{"compound": "α-cristobalite SiO₂(101) with a single-silanol density of 4.9 nm⁻²", "system": "reaction O-GaMe2* + N2O → O-GaMe(OMe)* + N2 (oxidant's insertion; following O-H* + GaMe3 → O-GaMe2* + CH4; the grafted Ga is bonded to one O and one OH of the surface), computational cell spanning 1.63 nm^2", "method": "transition-state theory on HSE06-D3(BJ)//r2SCAN+rVV10", "remark": "not checked against measurements", "log10 k for the surface reaction of the adsorbed reactant (k in s⁻¹, 300 °C)": -7.3, "log10 k for the surface reaction of the adsorbed reactant (k in s⁻¹, 400 °C)": -4.4}
{"compound": "Cl-terminated Ge(001)-(2×1) except at the reaction site", "system": "reaction AsH2C(CH3)3(g) → AsHC(CH3)3* + H* (dissociative adsorption) at the two atoms of one dimer (bare Ge and bare Ge), 2.56 nm² simulation cell", "method": "transition-state theory on HSE06-D3(BJ)//r2SCAN+rVV10", "remark": "r2SCAN+rVV10 missed its lab check on barriers", "log10 k (s⁻¹) for barrier crossing from the adsorbed state, 300 °C": 3.6, "log10 k (s⁻¹) for barrier crossing from the adsorbed state, 400 °C": 5.0, "log10 k (s⁻¹) for barrier crossing from the adsorbed state, 500 °C": 6.0}